DFT results

* Hf2N6TiZr3 (P3m1, trigonal), neutral Hf-site vacancy (site 2 of 2), 48-atom cell: DFT (PBEsol) mean outward relaxation of the nearest neighbours around the defect 0.102 Å, largest atomic shift in the host crystal 0.103 Å
* MgCdSn2O6 (Cm), neutral Sn vacancy (site 2 of 2), 30-atom cell: DFT (PBE) mean outward relaxation of the nearest neighbours around the defect 0.283 Å, largest atomic shift in the host crystal 0.440 Å
* bismuth antimonide (BiSb) (R3m, rhombohedral), neutral Sb antisite on the Bi site, 32-atom cell: DFT (PBEsol) mean outward relaxation of the nearest neighbours around the defect -0.044 Å, largest atomic shift in the host crystal 0.073 Å
* Fe6NiPt (Fm-3m, cubic), neutral Fe antisite on the Ni site, 32-atom cell: DFT (PBE) mean outward relaxation of the nearest neighbours around the defect 0.020 Å, largest atomic shift in the host crystal 0.020 Å
* Ag9InSbSn (P4mm, tetragonal), neutral Ag-site vacancy (next to 8 Ag, 2 In and 2 Sn), 24-atom cell: DFT (PBE) mean outward relaxation of the nearest neighbours around the defect -0.024 Å, largest atomic shift in the host crystal 0.090 Å
* C8NbTa7 (C2/m, monoclinic), neutral C-site vacancy (site 1 of 4), 32-atom cell: DFT (PBE) mean outward relaxation of the nearest neighbours around the defect 0.053 Å, largest atomic shift in the host crystal 0.062 Å
* SrZn13 (Fm-3c), neutral Zn vacancy (12-fold site), 28-atom cell: DFT (PBEsol) mean outward relaxation of the nearest neighbours around the defect -0.075 Å, largest atomic shift in the host crystal 0.082 Å
* GeMg2O6Si (R3, rhombohedral), neutral Ge antisite on the Si site, 40-atom cell: DFT (PBEsol) mean outward relaxation of the nearest neighbours around the defect 0.084 Å, largest atomic shift in the host crystal 0.100 Å
* MoNbS2Se2 (P-6m2, hexagonal), neutral S-site vacancy, 24-atom cell: PBE+D3(BJ) mean outward relaxation of the nearest neighbours around the defect 0.142 Å, largest atomic shift in the host crystal 0.345 Å
* In2GaAlO6 (P-6m2), neutral O vacancy (next to 3 Al), 30-atom cell: DFT (PBEsol) mean outward relaxation of the nearest neighbours around the defect 0.025 Å, largest atomic shift in the host crystal 0.036 Å
* Mo4ScTa (F-43m, cubic), neutral Mo-site vacancy, 24-atom cell: DFT (PBE) mean outward relaxation of the nearest neighbours around the defect -0.150 Å, largest atomic shift in the host crystal 0.163 Å
* HfS3SeZr (P3m1, trigonal), neutral S-site vacancy (site 3 of 6), 36-atom cell: PBE+D3(BJ) mean outward relaxation of the nearest neighbours around the defect 0.285 Å, largest atomic shift in the host crystal 0.300 Å
* C15 Co2Nb (Fd-3m, cubic), neutral Co-site vacancy, 24-atom cell: DFT (PBE) mean outward relaxation of the nearest neighbours around the defect -0.059 Å, largest atomic shift in the host crystal 0.063 Å
* Pb4S3Se (R-3m), neutral Se vacancy, 32-atom cell: DFT (PBEsol) mean outward relaxation of the nearest neighbours around the defect -0.085 Å, largest atomic shift in the host crystal 0.141 Å
* stannite-type CuInSe4Zn2, neutral Cu-site vacancy, 32-atom cell: DFT (PBEsol) mean outward relaxation of the nearest neighbours around the defect -0.123 Å, largest atomic shift in the host crystal 0.123 Å
* Ge3Si (P3m1, trigonal), neutral Ge-site vacancy (site 3 of 6), 32-atom cell: DFT (PBE) mean outward relaxation of the nearest neighbours around the defect -0.199 Å, largest atomic shift in the host crystal 0.456 Å